With r²SCANh, we obtain for Ir6InY17O36 (space group P1) a net spin moment of 0.0 Bohr magnetons per atom. Calculations on Al2Ag2Se3S (space group C2) with DFT (r2SCAN) yield a net spin moment of 0.0 Bohr magnetons per atom. Calculations on Li6Si2O7 (space group P-421m) with DFT (r2SCAN) yield a net spin moment of 0.0 Bohr magnetons per atom. Calculations on Ge2Te3 (space group P-31c) with DFT (r2SCAN) yield a net spin moment of 0.0 Bohr magnetons per atom. With DFT (r2SCAN), we obtain for MnPt2Si (space group Cmcm) (remark: the magnetic order is undecided) a net spin moment of 1.1 Bohr magnetons per atom. Calculations on tetragonal TiCaO3 with DFT (r2SCAN) yield a net spin moment of 0.0 Bohr magnetons per atom. Calculations on PdSeO4 (space group C2/c) with optB86b-vdW yield a net spin moment of 0.0 Bohr magnetons per atom. With DFT (r2SCAN), we obtain for Mg2TeSe (space group R3m) a net spin moment of 0.0 Bohr magnetons per atom. With DFT (r2SCAN), we obtain for Ce2CaPN5 (space group I4/mcm) a net spin moment of 0.0 Bohr magnetons per atom. Calculations on CaPbTe2 (space group P4/mmm) with r²SCAN+rVV10 yield a net spin moment of 0.0 Bohr magnetons per atom. Calculations on AuKO (space group I4/mmm) with DFT (r2SCAN) yield a net spin moment of 0.0 Bohr magnetons per atom. With DFT (r2SCAN), we obtain for IrMnO4 (space group Cmmm) a net spin moment of 0.3 Bohr magnetons per atom. Calculations on Nb2SrO6 (space group Pnma) with DFT (r2SCAN) yield a net spin moment of 0.0 Bohr magnetons per atom. Calculations on Hf2KTe6 (space group Amm2) with r²SCAN+rVV10 yield a net spin moment of 0.0 Bohr magnetons per atom. With DFT (r2SCAN), we obtain for LaAu4Cd2 (space group I4/mmm) a net spin moment of 0.0 Bohr magnetons per atom. Calculations on CdKAs (space group P4/nmm) with DFT (r2SCAN) yield a net spin moment of 0.0 Bohr magnetons per atom. With r²SCAN+rVV10, we obtain for SnSbTe3 (space group P21/m) a net spin moment of 0.0 Bohr magnetons per atom. Calculations on SnHgRb2Te4 (space group I-42m) with r²SCAN+rVV10 yield a net spin moment of 0.0 Bohr magnetons per atom. With DFT (r2SCAN), we obtain for ScPm15Se8O48 (space group P1) (remark: 4f moments left out) a net spin moment of 0.0 Bohr magnetons per atom. With DFT (r2SCAN), we obtain for wurtzite-stannite HgCu2GeS4 a net spin moment of 0.0 Bohr magnetons per atom. Calculations on Pt9Mn2Ta (space group P4/mmm) with DFT (r2SCAN) yield a net spin moment of 0.8 Bohr magnetons per atom. Calculations on Sn2K2S3 (space group I2_13) with r²SCAN+rVV10 yield a net spin moment of 0.0 Bohr magnetons per atom. Calculations on DyNiSi2 (space group Cmcm) with DFT (r2SCAN) (remark: 4f moments left out) yield a net spin moment of 0.0 Bohr magnetons per atom. Calculations on NiMg11La (space group C2/m) with DFT (r2SCAN) yield a net spin moment of 0.0 Bohr magnetons per atom.